First-principles data

PBEsol on r²SCAN+rVV10 geometries run on short-circuited SrRuO3/BaTiO3/SrRuO3 (001) capacitor with a tetragonal P4mm film and SrO-terminated electrodes, thickness 17 cation planes, terminated by TiO2, in-plane biaxial strain -2.2%, SrRuO3 in the cubic perovskite structure strained to match the ferroelectric, abrupt junctions, single-domain state (remark: not checked against measurements; sensitive to spin; a band edge is near the Fermi level in r2SCAN+rVV10, so carriers may spill into the film) finished: Ez in the film (+z along the out-of-plane polarization) = -3.4 MV/cm